crystal  space group  method  remark  formation energy referenced to the Pm phases of In₃GaSe₄ and In₃GaS₄ [meV per atom]
In3GaSeS3  Pm  HSE06+D3(BJ)-ATM  doubtful: it includes the strain energy of another functional's geometry  4.176